Within rev-vdW-DF2, CHC adlayer/HfSi(210) (Si-terminated, b < c < a) (supercell area of 1.07 nm²) is found to have a WF at 0.9 per nm² of 4.40 eV, a mean Bader charge per adsorbate at 0.9 per nm² of -2.01 e, a WF at 1.9 per nm² of 4.38 eV, a mean Bader charge per adsorbate at 1.9 per nm² of -2.00 e, a WF at 2.8 per nm² of 4.45 eV and a mean Bader charge per adsorbate at 2.8 per nm² of -2.01 e.
N adsorbed on clean NiAl(110), coverage 1.1 nm⁻² (0.92 nm² supercell) was studied in r2SCAN+rVV10 (remark: this method missed its lab check on level shifts), where its work function equals 4.77 eV and its modification-induced work function change, ΔΦ equals -0.11 eV.
Within r2SCAN+rVV10, an inhibitor layer of benzaldehyde (bound by benzaldehyde → C7H5O* + ½ H2) on Ru (0001), bare (in-plane cell area 1.57 nm², areal density of 0.6 molecules/nm²) is found to have a work function of 4.65 eV.
Within RPBE on rescaled r2SCAN geometries, a substrate-free layer, 1.11 nm thick, parallel to the (0001) plane of MoP [P-6m2] (7 atomic layers, Mo-terminated on both sides, ordered O adlayer of 5.5 atoms/nm² on the top surface) (remark: this method missed its lab check on elements' work functions) is found to have a (Φ_top + Φ_bottom)/2 of 4.28 eV.
Within RPBE//r2SCAN+rVV10, H-adsorbed Cu(110) (θ = 8.4 H/nm², initially adsorbate-free surface) (0.72 nm² supercell) (remark: r2SCAN+rVV10 missed its lab check on level shifts) is found to have a work function of 4.80 eV and a modification-induced work function change, ΔΦ of 0.50 eV.
Within r2SCAN, a freestanding NW (wire axis ∥ [100], D = 1.09 nm) of NiSi [Pnma] (modeled as a periodic Ni20Si20 cell of 40 atoms) (remark: this method missed its lab check on elements' work functions; partly reconstructed from the ideal cut) is found to have a work function of 4.74 eV.
an adlayer of acac on Al-terminated θ-CuAl2(001) (1.46 nm² cell, acac: acetylacetonate) was studied in rev-vdW-DF2, where its WF at 0.7 per nm² equals 3.65 eV and its mean Bader charge per adsorbate at 0.7 per nm² equals -2.48 e.
Within rev-vdW-DF2, an adlayer of atomic I on Sc/Si-terminated ScSi(010) (axes c < a < b) (1.16 nm² cell) (remark: the program warned about an electronic state) is found to have a WF at 6.0 per nm² of 5.29 eV, a mean Bader charge per adsorbate at 6.0 per nm² of -0.56 e, a WF at 6.9 per nm² of 5.34 eV and a mean Bader charge per adsorbate at 6.9 per nm² of -0.54 e.
Within rev-vdW-DF2, an adlayer of CH3O on Si-terminated C54-TiSi2(111) (1.36 nm² cell) is found to have a WF at 0.7 per nm² of 4.32 eV and a mean Bader charge per adsorbate at 0.7 per nm² of -0.83 e.
A substrate-free layer, 3.08 nm thick, parallel to the (100) plane of Ag [Fm-3m] (number of atomic layers N = 15) was studied in r2SCAN (remark: this method missed its lab check on elements' work functions), where its work function equals 4.20 eV.
Within r2SCAN+rVV10, a coherent epitaxial Nb film on Re(0001) (3 atomic layers thick) is found to have a work function of 5.11 eV, a d_min between first-ML atoms and substrate Re of 2.78 angstrom, a QTAIM (Bader) charge per atom of the first layer of 0.28 e, a magnitude of the Hirshfeld spin moment per top-layer atom of 0.00 Bohr magnetons and a surface d-band center vs. E_F, top layer of 0.86 eV.
Within r2SCAN+rVV10, Ag adatom (single atom) on defect-free freestanding graphene (initial adsorption site, periodic layer of 72 atoms per supercell) is found to have a work function on the adatom side of the sheet of 4.35 eV.
Within rev-vdW-DF2, the (110) facet of CoAl, Al/Co-terminated, with adsorbed NH3 (supercell area of 0.91 nm²) is found to have a WF at 1.1 per nm² of 4.09 eV, a mean Bader charge per adsorbate at 1.1 per nm² of 0.10 e, a WF at 2.2 per nm² of 3.34 eV, a mean Bader charge per adsorbate at 2.2 per nm² of 0.07 e, a WF at 3.3 per nm² of 2.95 eV and a mean Bader charge per adsorbate at 3.3 per nm² of 0.03 e.
Within r2SCAN+rVV10, one K atom adsorbed on suspended graphene with an SW(55-77) defect (initial adsorption site, periodic layer of 72 atoms per supercell) is found to have a work function on the adatom side of the sheet of 3.01 eV.
Within r2SCAN+rVV10, a coherent epitaxial Pb film on Nb(100) (1 ML film) is found to have a work function of 4.29 eV, a d_min between first-ML atoms and substrate Nb of 3.10 angstrom, a QTAIM (Bader) charge per atom of the first layer of -0.27 e and a magnitude of the Hirshfeld spin moment per top-layer atom of 0.00 Bohr magnetons.
A substrate-free layer, 1.1 nm thick, parallel to the (100) plane of CoSi [P213] (20 atomic planes, top and bottom both Co/Si-terminated, each 0.87 Å from the next Co/Si layer inward as cut, ordered overlayer of 5.2 F adatoms per nm² on the upper surface) was studied in r2SCAN (remark: this method missed its lab check on elements' work functions; magnetic here, unlike the bulk, perhaps spuriously), where its (Φ_top + Φ_bottom)/2 equals 5.25 eV.